Simulation summary

Within DFT-PBEsol, a neutral Co monovacancy (V_Co) (site 7 of 7) in Co7 Ge2 Pd1 Si2 (Pm) (24-atom cell, from the pure elements) is found to have an E_f of 1.53 eV. Within HISS, C1 Mo2 (Pbcn) is found to have a mean density of states in a window of roughly ±0.4 eV centred on E_F of 0.430 states/eV per atom. Within hybrid DFT (HSE06), the (11-20) surface of Al5P2Sb3 (R3m) (8.3 Å film) is found to have a conduction band minimum below the vacuum level of 4.04 eV. An Au-for-Mg substitution (Au_Mg) (site 1 of 2) in Mg1 O7 S2 (P-1) (1 in 4) was studied in DFT (r2SCAN), where its total spin magnetic moment of the cell equals 1 μB and its largest local spin magnetic moment μ_spin equals 0.612 μB. O5 Pb1 Ti2 (Pmmn) was studied in SevenNet-l3i5 (machine-learned potential), where its bulk modulus B equals 57 GPa. MgAg2GeO4 (I-4) was studied in MACE-MPA-0 (machine-learned potential), where its lowest zone-centre optic mode frequency (negative when imaginary) equals 29.38 cm⁻¹. Within DFT (r2SCAN), Mg3Zn18S9P2Te10 (P1) (middle pair) is found to have a minimum P–P separation of 5.609 angstrom. A neutral Mg vacancy in MgGa2Al2 (I4/mmm) (45-atom cell, from the pure elements) was studied in hybrid DFT (HSE06) (remark: doubtful: it includes the strain energy of another functional's geometry), where its E_f equals 0.66 eV. A P-for-O substitution (P_O) (3-fold site) in La2 O6 Pb1 Sn1 (R3) (1 in 24) was studied in DFT (r2SCAN), where its total spin magnetic moment of the cell equals 1 μB and its largest local spin magnetic moment μ_spin equals 0.359 μB. A thin (11-20)-oriented layer of As2 Cr1 La1 (about 8 Å thick (on the ordered crystal's own axes)) was studied in HSEsol, where its mean density of states in a window of roughly ±0.2 eV centred on E_F equals 0.212 states/eV per atom, its spin polarization near the Fermi level equals 47.61 % and its largest local spin magnetic moment μ_spin equals 3.260 μB. Mg4 Pd3 (R-3) was studied in vdW-DF3-opt1 (remark: doubtful), where its mean density of states in a window of roughly ±0.4 eV centred on E_F equals 0.389 states/eV per atom. A Br-for-S substitution (Br_S) (5-fold site) in O1 S2 Y2 (P21/c) (1 in 16) was studied in hybrid DFT (HSE06), where its calculated largest energy gap near the Fermi level equals 3.182 eV, its calculated energy gap between occupied and unoccupied states equals 0.055 eV, its total spin magnetic moment of the cell equals 1 μB and its largest local spin magnetic moment μ_spin equals 0.112 μB.